Formula, System, Theory, Result
the reactant complex of the gas-phase oxidative addition MoHCp(CO)2 + SiH2Cl2 → MoH2(SiHCl2)Cp(CO)2, singlet, ωB97X-D3(BJ), entropy at 298 K and 1 bar relative to the separated reactants -171.7 J/(mol K); Mo-Cl distance (additional bond between the two reactants) 2.55 Å; Mo-Cl Mayer bond order (additional bond between the two reactants) 0.43; H-Si distance (additional bond between the two reactants) 2.03 Å; H-Si Mayer bond order (additional bond between the two reactants) 0.22; total Hirshfeld charge on the first reactant's atoms -0.01 e
reactant complex of the gas-phase ligand exchange Ga(CH3)3 + Si(CH3)3(N(CH3)2) → Ga(N(CH3)2)(CH3)2 + Si(CH3)4, multiplicity = 1, ωB97X-D3(BJ), entropy at 298 K and 1 bar relative to the separated reactants -211.5 J/(mol K); total Hirshfeld charge on the first reactant's atoms -0.27 e